First-principles data

[HSE06] an O vacancy with added H near the interface of amorphous SiO2 on amorphous InGaZnO4, 6.4 Å into the amorphous InGaZnO4 from interface 1 (remark: one site in one model; the defect moves or rebonds away from this site; a lower structure may be missing; the passivant doesn't stay bonded at the defect; includes a wider rearrangement of the stack; an unsure charge correction; its depth differs with its charge; not checked against measurements): passivation reaction energy referenced to H₂ molecules, with the Fermi level at mid-gap of amorphous InGaZnO₄ (negative = exothermic) = -1.69 eV
[HISS] N on C's site with added H near the interface of nitrided SiO2 on the polar faces of 4H-SiC, nitrided SiO₂/4H-SiC interface 1 (Si face, (0001)), 3.8 Å into the 4H-SiC (remark: one site in one model; not checked against measurements): passivation energy (negative if exothermic) relative to molecular H₂, for EF at the 4H-SiC mid-gap = 1.91 eV
[HSE06] N on O's site with added H near the interface of amorphous HfO2 on amorphous InGaZn4O7, 6.7 Å into the amorphous InGaZn4O7 from interface 1 (remark: one site in one model; includes a wider rearrangement of the stack; an unsure charge correction; its depth differs with its charge; the passivant doesn't stay bonded at the defect; not checked against measurements): passivation reaction energy referenced to H₂ molecules, with the Fermi level at mid-gap of amorphous InGaZn₄O₇ (negative = exothermic) = -2.07 eV
[r2SCAN] Si vacancy with added H near the interface of SiO2 on Si(001) (model 2), located in Si, interface 1 at a distance of 2.7 Å (remark: one site in one model; includes a wider rearrangement of the stack; not checked against measurements): energy of the passivation reaction with respect to free H₂ molecules, for a Fermi level at the center of the Si bandgap (negative values exothermic) = -0.65 eV